First-principles data

Ni$_{9}$PtMn$_{2}$ (space group P4/mmm); PET-OMat-S (machine-learned potential) (remark: without LO-TO splitting); top zone-centre optical mode: 280 1/cm